Calculated properties

V_Ga near the interface of Al₂O₃ with the (0001) face of GaN, 0.8 Å into the GaN from its (0001) gallium-face interface with Al₂O₃ (interface 1); HISS (remark: one site in one model; shallow levels aren't counted; the defect moves or rebonds away from this site; includes a wider rearrangement of the stack); stable defect charge at E_F − E_V = 0, with E_V that of GaN: 4 e; thermodynamically stable charge state at E_F = E_CBM in GaN: -3 e
an N vacancy with added 2 H near the interface of Si3N4 on the polar faces of GaN, 6.0 Å into the GaN from interface 2, the N face, (000-1), of GaN against Si3N4; HISS (remark: one site in one model; shallow levels aren't counted; its depth differs with its charge); stable defect charge at E_F − E_V = 0, with E_V that of GaN: 3 e; thermodynamically stable charge state at E_F = E_CBM in GaN: -1 e
N vacancy with added Cl near the SiO₂/GaN(11̄00) interface, distance from interface 1 into the GaN: 0.5 Å; TASK (remark: one site in one model; shallow levels aren't counted; includes a wider rearrangement of the stack; its depth differs with its charge); stable defect charge at E_F − E_V = 0, with E_V that of GaN: 2 e; thermodynamically stable charge state at E_F = E_CBM in GaN: 0.00 e
interstitial oxygen close to the interface between Al₂SiO₅ and GaN(0001), depth 4.6 Å in a-Al₂SiO₅ from interface 2 (N-face GaN (0001̄) against Al₂SiO₅), coordinated by 2 Al and 1 O at q = 0, by 2 Al at q = -2; HSE (remark: one site in one model; shallow levels aren't counted; includes a wider rearrangement of the stack; the defect moves or rebonds away from this site; its depth differs with its charge); stable defect charge at E_F − E_V = 0, with E_V that of GaN: 0.00 e; thermodynamically stable charge state at E_F = E_CBM in GaN: -2 e
Ga dangling bond (backed by three N) with added NH2 near the interface of HfO2 on GaN(0001), 0.7 Å into the GaN from its (0001) gallium-face interface with HfO₂ (interface 1); HSE (remark: one site in one model; shallow levels aren't counted; a lower structure may be missing; the passivant also bonds to other atoms; its depth differs with its charge); stable defect charge at E_F − E_V = 0, with E_V that of GaN: 2 e; thermodynamically stable charge state at E_F = E_CBM in GaN: 0.00 e